LDA gives Mo₄SSe₅Te₂ (space group Pm, monoclinic) (-2.25% uniaxial deformation along [010]) a hole mass (harmonic mean over directions) of 1.165 m_e.

mBJ predicts that AlBiLa₂O₆ (space group P6̄m2, hexagonal) has a hole mass (harmonic mean over directions) of 1.134 m_e.

PBEsol gives GaInSc₂Se₆ (space group R3, rhombohedral) (biaxially strained by -2% in the (0001) plane) (remark: doubtful: the gap is so narrow that the bands may be inverted) a hole mass (harmonic mean over directions) of 0.429 m_e.

PBE predicts that ordered Ga₀.₅Al₀.₅N (space group P3m1, trigonal) has a hole mass (harmonic mean over directions) of 0.651 m_e.

GFN1-xTB (tight binding) predicts that 27R-CSi (biaxially strained by +1% in the (0001) plane) has a hole mass (harmonic mean over directions) of 0.741 m_e. Measurements on unstrained CSi (6H, P63mc) find a hole mass of 1 m_e (single overall value).

LDA gives TiBrCl (space group Fddd) (remark: doubtful) a hole mass (harmonic mean over directions) of 3.134 m_e.

PBEsol+D3(BJ) gives In₃S₂SbSe₄ (space group Cm, monoclinic) a hole mass (harmonic mean over directions) of 0.520 m_e.

PBE gives BaC₂Cl₂N₂S₂Sn (space group Pm, monoclinic) (biaxially strained by -1.6% in the (001) plane) a hole mass (harmonic mean over directions) of 0.902 m_e.

GLLB-SC predicts that BiSe₂Tl (space group R3̄m, rhombohedral) has a hole mass (harmonic mean over directions) of 0.199 m_e.

PBEsol gives Hf2ZrTiO8 (space group P1) (remark: doubtful) a hole mass (harmonic mean over directions) of 2.715 m_e.

RPBE gives AlIn₅P₆ (space group Cm, monoclinic) (under uniaxial strain of +3% in the [001] direction, other dimensions fixed) a hole mass (harmonic mean over directions) of 0.170 m_e.

SCAN predicts that O₅SSr₂ (space group C2/m, monoclinic) (remark: doubtful) has a hole mass (harmonic mean over directions) of 2.203 m_e.

r2SCAN predicts that HfO₆SnZn₂ (space group R3, rhombohedral) (external pressure of 4 GPa) (remark: doubtful) has a hole mass (harmonic mean over directions) of 4.142 m_e.

PBE predicts that ordered Cd₀.₄Zn₀.₆S (space group R3m, rhombohedral) (biaxially strained by +3.6% in the (0001) plane) has a hole mass (harmonic mean over directions) of 0.364 m_e, an energy relative to the unstrained cell of 19.26 meV/atom and a mean in-plane stress, positive in tension of 3.602 GPa.

r2SCAN predicts that InGaAl3N5 (space group R3m) (+2% biaxial strain in the (0001) plane) has a hole mass (harmonic mean over directions) of 0.716 m_e.

AM05 gives GeO₂ (space group P6₄22, hexagonal) (remark: doubtful) a hole mass (harmonic mean over directions) of 3.528 m_e.

LDA predicts that low-cristobalite GaO₄P has a hole mass (harmonic mean over directions) of 3.422 m_e.

vdW-DF-C09 predicts that PbSSeSn (space group Amm2, orthorhombic) has a hole mass (harmonic mean over directions) of 0.124 m_e.

LDA predicts that ordered CdS₀.₅Se₀.₅ (space group I2₁2₁2₁, orthorhombic) (biaxially strained by -2% in the (001) plane) has a hole mass (harmonic mean over directions) of 0.146 m_e.

PBE+D3(BJ) gives Ga4Al2P3Sb3 (space group Pmm2) (remark: doubtful: the gap is so narrow that the bands may be inverted) a hole mass (harmonic mean over directions) of 0.104 m_e.

GLLB-SC gives 8H-ZnS (space group P63mc) a hole mass (harmonic mean over directions) of 0.449 m_e. When ZnS (phase not stated) is measured, the hole mass is 0.57 m_e (average weighted mass).

mBJ predicts that chalcopyrite MgP₂Si (+3% biaxial strain parallel to (001), zero out-of-plane strain) has a hole mass (harmonic mean over directions) of 0.419 m_e.

PBE predicts that O₆SnSrTi₂ (space group P4/mmm, tetragonal) (external pressure of 2 GPa) (remark: doubtful) has a hole mass (harmonic mean over directions) of 0.831 m_e.

PW91 gives ordered Ga₀.₅Al₀.₅As (space group Cm, monoclinic) (+0.8% uniaxial deformation along [100]) a hole mass (harmonic mean over directions) of 0.157 m_e.